| Formula | Space group | System | Functional | Remark | Result | measured |
|---|---|---|---|---|---|---|
| PbGe7 | P3m1 | - | GGA-PBEsol | - | density of states within about 0.4 eV of the Fermi level 0.142 states/eV per atom | - |
| MnFeNi2 | I-4m2 | (100) surface, 5.3 Å film | r²SCAN | doubtful: it includes the strain energy of another functional's geometry | surface energy 2.25 J/m² | - |
| dicopper antimonide | - | (100) thin film, roughly 8 angstroms thick | LDA | - | work function 4.97 eV | - |
| ordered Ga0.5Al0.5Sb | P3m1, #156 | neutral Sb antisite on the Ga site, pure-element reservoirs, 36-atom supercell | GGA-PBEsol | doubtful | formation energy 1.44 eV | - |
| (11-20) SnZnAsSb surface | R3m, #160 | slab thickness = 4.3 Å | GGA-PBEsol | - | mean distance to the nearest neighbour 2.517 Å; distance between the film's outermost nuclei 2.694 Å; shortest distance between two atoms 2.402 Å | - |
| Li2RbH3 | P-3m1, #164 | Zn substituting for Li, 1 of 8 replaced | GGA-PBE | - | substitution energy 1.69 eV | - |
| GaTe | - | neutral Te-on-Ga antisite in a sheet, under +2.4% of biaxial strain in its plane, 36-atom cell, Te-rich | MACE-MPA-0 (machine-learned potential) | - | formation energy 1.02 eV | - |
| Ge2Si | I-4m2 | (100) surface, 8.0 Å film, hydrogen-capped | GGA-PBE | - | surface energy relative to the bulk and H2 molecules 0.272 J/m² | - |
| CuScOTe | Pmm2, #25 | neutral Sc vacancy, pure-element reservoirs, 32-atom supercell | GGA-PBE | - | formation energy 5.19 eV | - |
| ordered BiSbTe2.5Se0.5 | Cm, #8 | - | MACE-MPA-0 (machine-learned potential) | without LO-TO splitting | highest zone-center phonon 169 cm⁻¹ | - |
| Al3YO6 | R3, #146 | neutral Y vacancy, 40-atom host supercell | GGA-PBEsol | - | net spin moment of the cell 3 μB; largest spin moment on one atom 0.288 μB | - |
| Li2S | Immm | neutral Li-on-S antisite, under +3.6% of biaxial strain in the (110) plane, 24-atom cell | GGA-PBE | - | computed widest gap near the Fermi level 0.871 eV; computed gap between filled and empty levels 0.000 eV | - |
| Ga2NAs | P3m1, #156 | neutral As vacancy, pure-element reservoirs, 36-atom supercell | SevenNet-l3i5 (machine-learned potential) | - | formation energy 0.32 eV | - |
| LaAu | Cmcm | (010) surface, 22.7 Å film | GGA-PBEsol | - | surface energy 0.80 J/m² | - |
| mercuric telluride | F-43m, #216 | - | LDA | - | bulk modulus 47 GPa | bulk modulus 45.5 GPa |
| SrAl4 | I4/mmm | La substituting for Sr, 1 in 5 | revPBE | doubtful: it includes the strain energy of another functional's geometry | substitution energy -0.35 eV | - |
| (010) GaCa4LiAs4 surface | Cm, #8 | slab thickness = 6.4 Å | HSE06@PBE | - | electron affinity 3.02 eV | - |
| CrFeB4 | P-6m2 | - | LDA | - | density of states within about 0.4 eV of the Fermi level 0.473 states/eV per atom | - |
| NbHfO4 | P-4m2, #115 | vanadium substituting for Hf, 1 of 4 replaced | PET-MAD-S 1.6 (machine-learned potential) | - | substitution energy 3.87 eV | - |
| AlBiO3 | I4/mcm, #140 | - | GGA-PBE | - | density 8.560 g/cm³; mean distance to the nearest neighbour 2.032 Å; lattice constant a 5.353 Å; lattice constant c 7.690 Å; mean distance from Bi to its 12 nearest neighbours 2.698 Å | AlBiO3 (perovskite, R3c): density 8.201 g/cm³ (from unit-cell volume) |
| TaNb3N4 | C2 | - | PET-OMAD-S (machine-learned potential) | - | transverse speed of sound in a polycrystal 4.348 km/s; elastic Debye temperature 652.0 K | - |
| (010) Be3MgO4 surface | Cm, #8 | slab thickness = 4.3 Å | MACE-MPA-0 (machine-learned potential) | - | surface energy 1.07 J/m² | - |
| Nb2ScYO8 | P2, #3 | - | HSE | - | computed band gap 4.89 eV | - |
| (110) B2 cobalt aluminide surface | Pm-3m, #221 | slab thickness = 22.2 Å | GGA-PBE | - | surface energy 2.12 J/m² | - |
| H4FeMnO4 | P2/m, #10 | atomically thin sheet, 2L | rVV10 | not the ground state | magnetic moment 0.90 μB per atom | - |
| ordered Ga0.5Al0.5P0.625As0.375 | P1, #1 | neutral P antisite on the Al site (site 4 of 4), 32-atom host supercell | GGA-PBE | - | mean outward shift of the defect site's first shell of neighbours 0.012 Å; largest shift of a host atom 0.064 Å | - |
| B12P6As3BiSb2 | Pm, #6 | neutral B vacancy (site 4 of 9), pure-element reservoirs, 24-atom supercell | r²SCAN | - | formation energy 1.40 eV | - |
| copper indium diselenide | Pmn21, #31 | - | PET-MAD-S 1.6 (machine-learned potential) | - | bulk modulus 56 GPa | CuInSe2 (chalcopyrite, I-42d): bulk modulus 62 GPa |
| ordered AlP0.5As0.5 | R3m, #160 | Ge substituting for Al (next to 1 As and 3 P), biaxially strained by -1.2% in the (0001) plane ({111} in cubic notation), substituted fraction 1/14 | GGA-PBEsol | - | computed widest gap near the Fermi level 1.046 eV; computed gap between filled and empty levels 0.000 eV | - |
| (11-20) ZnScInO4 surface | R3m, #160 | slab thickness = 3.4 Å | PW91 | - | ionization energy 5.92 eV | - |
| Sr3CaPb2Ti2O12 | P-4 | - | GGA-PBE | - | electron effective mass 0.40 electron masses | - |
| HfPtSi2 | Pmn21 | - | PET-OMAD-S (machine-learned potential) | - | volume 15.2 Å³ per atom | - |